Computed values

hexagonal Rb3Bi (P63/mmc) / r²SCAN+rVV10 (remark: without LO-TO splitting) / highest zone-center phonon frequency 87 cm⁻¹
tetragonal BaSrTi2N4 (#99) / r²SCAN (remark: signs depend on the cell's orientation) / electrons' part of the Pockels coefficient (r33) -2.29 pm/V / electrons' part of the Pockels coefficient (r13) -0.41 pm/V / electrons' part of the Pockels coefficient (r51) -0.48 pm/V
tetragonal Ca2Bi (#139), evaluated at temperature T = 600 K / r²SCAN+rVV10 / cubic forces at classical thermal displacements percent of harmonic 25 / four phonon percent of heat carrying phonons scattering 12 / tunnelling percent of conductivity 10
FeOCl-type titanium nitride bromide / HSE / electronic permittivity 6.68 / refractive index 2.58 / birefringence 0.795 / reflectance below the gap 0.195 / electronic polarisability 8.54 Å³ per formula unit
hexagonal Mg8ZnN6 (#193) / r²SCAN + spin-orbit coupling / undoped conductivity over relaxation time (a, 900 K) 0.00090 ×10¹⁸ per Ω m s / undoped conductivity over relaxation time (c, 900 K) 0.00084 ×10¹⁸ per Ω m s
cubic BaPtP (#198) / PBEsol + spin-orbit coupling / plasma energy 1.6 eV / root mean square Fermi speed 0.24 ×10⁶ m/s / states of both spins at Fermi level 0.36 per eV per atom / electron phonon coupling lambda 0.36 / transport electron phonon coupling 0.36 / phonon energy below which half of the transport coupling lies 13 meV
monoclinic BaBi2F8 (#12) / r²SCAN / highest polar longitudinal frequency 431 cm-1
monoclinic CaV2O2F8 (#12), mobile holes (h⁺) / HSE06 + spin-orbit coupling / highest power factor over relaxation time (300 K) 17 ×10¹⁰ W/(m K² s) / highest power factor over relaxation time (600 K) 24 ×10¹⁰ W/(m K² s) / highest power factor over relaxation time (900 K) 24 ×10¹⁰ W/(m K² s)